orthorhombic LaRhO3
functional: HSE06
calculated band gap: 2.1 eV
measured: band gap 1.35 eV

KAgTe2 (P4/mbm)
functional: HSE06
calculated band gap: 0.5 eV

Li3BiTe3 (R3c)
functional: HSE06
calculated band gap: 2.0 eV

YGaO3 (P63/mmc)
functional: HSE06
calculated band gap: 4.4 eV